DFT results

According to r2SCAN+rVV10, Cs2NaSe2 in C2/m has an average volume per atom of 36.6 Å^3/atom.